Simulation summary

at 0 K, r2SCAN run on NaAgTa2O6 in R3 finished: largest clamped Pockels coefficient r = 86.01 pm/V, clamped n³r in the best direction = 1024.7 pm/V, largest clamped n³r over the permittivity along the field = 4.93 pm/V
r2SCAN+D4 run on Hg₂CdBrF₅ in P3m1 finished: density = 8.03 g/cm³, energy above competing phases = 61 meV/atom
r2SCAN+rVV10 run on BaSbTe2F in Pmn21 finished: density = 5.70 g/cm³, energy above competing phases = 27 meV/atom, cohesive energy = 3.92 eV/atom
DFT (r2SCAN) run on LiCu₂Ge in Fm3̄m finished: width of the clear window above the lowest plasmon = 0.09 eV, width of the hyperbolic range of photon energy = 0.00 eV, chroma C* = 52, lightness L* = 59, redness a* = 49, yellowness b* = -17